Simulation summary

Q: What does scalar-relativistic PBE0 give for an isolated neutral Rh–Pt atom pair (pair energy minus the sum of the isolated-atom energies, lowest state found) (remark: not checked against measurements; lacks spin-orbit coupling, which matters here)?
A: The E_int at R = 1.8 Å is 2.081 eV, the E_int at R = 2 Å is -1.644 eV and the E_int at R = 2.2 Å is -2.586 eV.

Q: What does GGA-PBEsol give for monoclinic (P21/c) Hf0.5Zr0.5O2 with Gd on 18.8% of the cation sites and compensating vacancies on 4.69% of the O sites (stress-free, one quasi-random Hf13Zr13Gd6O61 cell)?
A: The mean static dielectric constant at fixed strain is 18.8, the smallest principal component of the clamped static dielectric tensor is 16.6, the intermediate principal clamped static permittivity ε^S is 19.4 and the largest principal static dielectric constant at fixed strain is 20.5.

Q: What does HSE06 on r2SCAN geometries give for an In atom (neighbours O at 2.12, 2.13, 2.17 and 2.26 Å; nearest metal In at 3.16 Å; 2.06 Å from the defect) with the most spin in its sphere at an O vacancy (charge +1; the missing O was bonded to 2 In and 1 Zn; nearest metals In at 2.1 Å, In at 2.3 Å, Zn at 2.3 Å, In at 3.0 Å and In at 3.2 Å) in amorphous multicomponent oxide with In, Ga and Zn cations in a mole ratio of 2:1:3 (remark: not checked against measurements; a learned potential made the glass; this method's Ga and In couplings were 30 to 70% too small in two measured radicals; the isotropic part lacks core polarization; this form is never the stable one in HSE06)?
A: The ¹¹⁵In Fermi contact hyperfine coupling is 3542 MHz, the smallest-magnitude eigenvalue of the In-115 hyperfine matrix is 3458 MHz, the intermediate-magnitude principal value of the ¹¹⁵In hyperfine tensor is 3459 MHz and the largest-magnitude eigenvalue of the In-115 hyperfine matrix is 3707 MHz.

Q: What does rev-vdW-DF2 give for the reaction Si(CH3)(OC(CH3)(CHC(CH3)(O)))* → acac* + SiCH3* on Mo(110) (acac: acetylacetonate)?
A: The Si-O bond length in the transition state (breaking bond) is 2.21 Å, the magnitude of the imaginary frequency at the transition state in the rigid-slab approximation is 96 1/cm, the net atomic Bader charges summed over the adsorbate in the transition state is -1.68 e and the ΔE_ZPE‡ for the forward reaction is -0.01 eV.